## InAlNSb in R3m, rhombohedral
LDA results
computed VBM–CBM gap: 0.0 eV

## CdZn2S3 (100) in I-4m2, tetragonal, thickness t = 5.9 Å
PBE+U results
computed VBM–CBM gap: 2.1 eV